Crystal & Space group & Case & Theory & me* [m₀] \\
\hline
Ba2 Ca1 O12 Pb1 Zr4 & I4/mmm, No. 139 & - & LDA & 0.51 \\
F4 Pb1 & I4/mmm, No. 139 & - & LDA & 0.65 \\
SnSSe & P3m1 & sheet, 2 layers & LDA & 0.32 \\
H6 La1 O6 Y1 & P-6, No. 174 & - & PBEsol & 0.54 \\
As1 B1 & P3m1, No. 156 & freestanding sheet, 4-layer-thick film & rev-vdW-DF2 & 0.29 \\
Al1 O3 Sc1 & Cm, No. 8 & - & PBEsol & 1.90 \\
In2SeS & R3m & sheet, 4 layers & LDA & 0.15 \\
Hf1 O8 Si1 Ti2 & Pm, No. 6 & - & BLYP & 1.15 \\